1. TaSeS (P3m1), 3 + 3 superlattice: r2SCAN+D3(BJ) volume 21 Å³/atom
2. AlPtMg (P6<sub>3</sub>/mmc): PBEsol volume 16 Å³/atom
3. MoCoIr2 (P4/mmm): optPBE-vdW volume 14 Å³/atom
4. Mo<sub>3</sub>NbTi<sub>2</sub> (C2/m): PBEsol volume 16 Å³/atom
5. TaNbAl6 (P4/mmm), 1 + 1 superlattice: MS-PBEl volume 16 Å³/atom
6. Pt<sub>3</sub>Ni<sub>3</sub>Mo<sub>2</sub> (R-3m), superlattice period 1 + 1: EAM (force field) volume 14 Å³/atom
7. TaNbCr3Co (P2/c), 2 + 2 superlattice: PBEsol volume 13 Å³/atom
8. Cs2MnCdBr6 (P-3m1), 1 + 1 superlattice: LDA+U volume 30 Å³/atom